DFT results

We ran PET-OMAD-S (machine-learned potential) on AlCdAsTe in R3m and found that its shear modulus (Hill average) is 22.73 GPa, its Young's modulus (Hill average) is 59.47 GPa, its elastic constant C11 is 82.07 GPa, its elastic constant C12 is 33.30 GPa, its elastic constant C13 is 33.31 GPa and its elastic constant C33 is 103.7 GPa.
When K2AcLaS4 in P2/m is calculated with MACE-MPA-0 (machine-learned potential), the shear modulus (Hill average) is 20.11 GPa, the Young's modulus (Hill average) is 50.19 GPa, the Poisson's ratio (Hill average) is 0.248, the longitudinal speed of sound in a polycrystal is 3.932 km/s, the transverse speed of sound in a polycrystal is 2.276 km/s and the elastic Debye temperature is 240.5 K.
We ran PET-OMat-S (machine-learned potential) on CaPb2S3 in P-3m1 and found that its shear modulus (Hill average) is 30.38 GPa, its Young's modulus (Hill average) is 76.65 GPa, its elastic constant C11 is 88.82 GPa, its elastic constant C12 is 28.77 GPa, its elastic constant C13 is 40.34 GPa and its elastic constant C33 is 86.17 GPa.
When Sc6Pd4AlIn in I4/mmm is calculated with PET-OMat-S (machine-learned potential), the shear modulus (Hill average) is 34.58 GPa, the Young's modulus (Hill average) is 92.14 GPa, the elastic constant C11 is 151.2 GPa, the elastic constant C12 is 54.61 GPa, the elastic constant C13 is 80.37 GPa and the elastic constant C33 is 99.51 GPa.
When LiScI4 in P2/m is calculated with PET-OMAD-S+D3(BJ) (machine-learned potential), the shear modulus (Hill average) is 12.06 GPa, the Young's modulus (Hill average) is 30.27 GPa and the Poisson's ratio (Hill average) is 0.255.
We ran PET-OMat-S (machine-learned potential) on In3Ir2 in P-3m1 and found that its shear modulus (Hill average) is 47.97 GPa, its Young's modulus (Hill average) is 127.3 GPa, its elastic constant C11 is 185.5 GPa, its elastic constant C12 is 94.34 GPa, its elastic constant C13 is 81.58 GPa and its elastic constant C33 is 217.0 GPa.
When B4NP2As in Pmm2 is calculated with PET-OMAD-S (machine-learned potential), the shear modulus (Hill average) is 120.2 GPa, the Young's modulus (Hill average) is 293.9 GPa, the Poisson's ratio (Hill average) is 0.223, the Vickers hardness (empirical estimate) is 18.14 GPa, the longitudinal speed of sound in a polycrystal is 9.391 km/s and the transverse speed of sound in a polycrystal is 5.607 km/s.
When Ga3SnCN3 in Pm is calculated with PET-OMat-S (machine-learned potential), the shear modulus (Hill average) is 99.49 GPa, the Young's modulus (Hill average) is 243.9 GPa, the Poisson's ratio (Hill average) is 0.226, the Vickers hardness (empirical estimate) is 15.02 GPa, the longitudinal speed of sound in a polycrystal is 6.786 km/s and the transverse speed of sound in a polycrystal is 4.038 km/s.
When MnW2Co3Pt3Ni3 in P-1 is calculated with MACE-MPA-0 (machine-learned potential), the shear modulus (Hill average) is 116.8 GPa, the Young's modulus (Hill average) is 300.1 GPa, the highest zone-centre vibration of the computed cell is 255.0 cm⁻¹, the energy of mixing from MnCoPtNi and WCoPtNi in the Pmmm structure is -30.66 meV/atom, the Poisson's ratio (Hill average) is 0.285 and the longitudinal speed of sound in a polycrystal is 5.196 km/s.
When Zn4S2SeTe in Pm is calculated with Stillinger-Weber (force field), the shear modulus (Hill average) is 35.48 GPa, the Young's modulus (Hill average) is 93.54 GPa, the Poisson's ratio (Hill average) is 0.318, the longitudinal speed of sound in a polycrystal is 5.250 km/s, the transverse speed of sound in a polycrystal is 2.711 km/s and the elastic Debye temperature is 318.3 K.
We ran DFT (LDA) on OsNbLiSi in F-43m and found that its shear modulus (Hill average) is 102.1 GPa, its Young's modulus (Hill average) is 264.6 GPa, its elastic constant C11 is 299.4 GPa, its elastic constant C12 is 173.6 GPa, its elastic constant C44 is 141.3 GPa and its Poisson's ratio (Hill average) is 0.295.
When AlGa3BSb5 in Imm2 is calculated with PET-MAD-S 1.6 (machine-learned potential), the shear modulus (Hill average) is 36.30 GPa, the Young's modulus (Hill average) is 89.84 GPa, the Poisson's ratio (Hill average) is 0.237, the Vickers hardness (empirical estimate) is 5.481 GPa, the longitudinal speed of sound in a polycrystal is 4.444 km/s and the transverse speed of sound in a polycrystal is 2.607 km/s.
We ran PET-OMAD-S (machine-learned potential) on Ga2InPAs2 in Cm and found that its shear modulus (Hill average) is 33.17 GPa, its Young's modulus (Hill average) is 84.84 GPa, its Poisson's ratio (Hill average) is 0.279, its Vickers hardness (empirical estimate) is 5.009 GPa, its longitudinal speed of sound in a polycrystal is 4.592 km/s and its transverse speed of sound in a polycrystal is 2.543 km/s.
When ZrHfP2S2 in Imm2 is calculated with PET-MAD-S 1.6 (machine-learned potential), the shear modulus (Hill average) is 69.87 GPa, the Young's modulus (Hill average) is 175.0 GPa, the Poisson's ratio (Hill average) is 0.252, the longitudinal speed of sound in a polycrystal is 5.891 km/s, the transverse speed of sound in a polycrystal is 3.391 km/s and the elastic Debye temperature is 427.6 K.
We ran PET-OMAD-S (machine-learned potential) on Pt2B in Pnnm and found that its shear modulus (Hill average) is 64.16 GPa, its Young's modulus (Hill average) is 176.7 GPa, its Poisson's ratio (Hill average) is 0.377, its longitudinal speed of sound in a polycrystal is 4.333 km/s, its transverse speed of sound in a polycrystal is 1.927 km/s and its elastic Debye temperature is 276.4 K.
We ran PET-OMat-S (machine-learned potential) on NiPt5Si3 in Amm2 and found that its shear modulus (Hill average) is 39.60 GPa, its Young's modulus (Hill average) is 111.2 GPa, its Poisson's ratio (Hill average) is 0.404, its longitudinal speed of sound in a polycrystal is 4.119 km/s, its transverse speed of sound in a polycrystal is 1.656 km/s and its elastic Debye temperature is 230.1 K.
We ran PET-OMat-S (machine-learned potential) on Si10GeC in Cm and found that its shear modulus (Hill average) is 60.05 GPa, its Young's modulus (Hill average) is 147.5 GPa, its highest zone-centre vibration of the computed cell is 673.1 cm⁻¹, its energy of mixing from Si5C and Si5Ge in the P3m1 structure is -2.615 meV/atom, its Poisson's ratio (Hill average) is 0.228 and its Vickers hardness (empirical estimate) is 9.068 GPa.
When TiZrGe in I4/mmm is calculated with PET-OMat-S (machine-learned potential), the shear modulus (Hill average) is 59.43 GPa, the Young's modulus (Hill average) is 153.3 GPa, the energy relative to the P-62m structure is 0.38 meV/atom and the Poisson's ratio (Hill average) is 0.290.
When CuSiBiS in R3m is calculated with DFT-PBEsol, the shear modulus (Hill average) is 26.32 GPa, the Young's modulus (Hill average) is 68.81 GPa, the elastic constant C11 is 111.7 GPa, the elastic constant C12 is 44.68 GPa, the elastic constant C13 is 27.73 GPa and the elastic constant C33 is 112.0 GPa.
We ran PET-OMat-S (machine-learned potential) on NbZr4Zn3 in P4/mmm and found that its shear modulus (Hill average) is 32.95 GPa, its Young's modulus (Hill average) is 89.54 GPa, its elastic constant C11 is 127.2 GPa, its elastic constant C12 is 110.1 GPa, its elastic constant C13 is 87.82 GPa and its elastic constant C33 is 127.5 GPa.
We ran DFT-PBEsol on Ag2AlBO4 in I-4 and found that its shear modulus (Hill average) is 39.44 GPa, its Young's modulus (Hill average) is 109.3 GPa, its elastic constant C11 is 226.2 GPa, its elastic constant C12 is 123.2 GPa and its elastic constant C13 is 138.1 GPa.
When SrOsRuO6 in P312 is calculated with DFT-PBEsol, the shear modulus (Hill average) is 37.52 GPa, the Young's modulus (Hill average) is 100.1 GPa, the highest zone-centre vibration of the computed cell is 675.9 cm⁻¹, the energy of mixing from SrRu2O6 and SrOs2O6 in the P-31m structure is -21.36 meV/atom, the Poisson's ratio (Hill average) is 0.334 and the longitudinal speed of sound in a polycrystal is 4.845 km/s.
We ran MACE-MPA-0 (machine-learned potential) on Mg4HgSe2Te3 in Imm2 and found that its shear modulus (Hill average) is 14.58 GPa, its Young's modulus (Hill average) is 38.84 GPa, its Poisson's ratio (Hill average) is 0.332, its longitudinal speed of sound in a polycrystal is 3.644 km/s, its transverse speed of sound in a polycrystal is 1.828 km/s and its elastic Debye temperature is 192.4 K.
When Ge4STe3 in R-3m is calculated with DFT-PBEsol, the shear modulus (Hill average) is 45.92 GPa, the Young's modulus (Hill average) is 109.5 GPa, the elastic constant C11 is 117.0 GPa, the elastic constant C12 is 24.54 GPa, the elastic constant C13 is 38.84 GPa and the elastic constant C33 is 96.05 GPa.